| compound | space group | system | theory | result |
|---|---|---|---|---|
| RbCdYBr5Cl | P1, No. 1 | +1% [001] uniaxial strain | r²SCAN | longest distance from Y to its first shell of neighbours 2.813 Å; mean transverse strain -0.222 % |
| CrB-type yttrium monosilicide | - | -1.5% [010] uniaxial strain | r²SCAN | longest distance from Y to its first shell of neighbours 3.113 Å; mean transverse strain 0.210 % |
| Y2SSe2 | Immm, No. 71 | - | r²SCAN | longest distance from Y to its first shell of neighbours 2.852 Å |
| orthorhombic yttrium monoaluminate | - | (001) biaxial strain, ε = -0.8% | r²SCAN | longest distance from Y to its first shell of neighbours 2.572 Å; strain normal to the (001) plane 0.572 % |
| Y2ScInN4 | Pmm2, No. 25 | -1.2% [001] uniaxial strain | r²SCAN | longest distance from Y to its first shell of neighbours 2.444 Å; mean transverse strain 0.264 % |